{"compound": "ZnCo(OH)4", "space_group": "#8", "method": "r2SCAN+rVV10", "energy of formation [eV/atom]": -1.2}
{"compound": "CsSrSF", "space_group": "#129", "method": "r²SCAN", "energy of formation [eV/atom]": -2.6}